Simulation summary

SCAN predicts that antiperovskite Sr3SnO in Pm-3m, no. 221 (+1.6% strain applied along the [001] axis) has an elastic strain energy of 1.881 meV atom⁻¹ and a uniaxial stress (tension positive) of 1.373 GPa.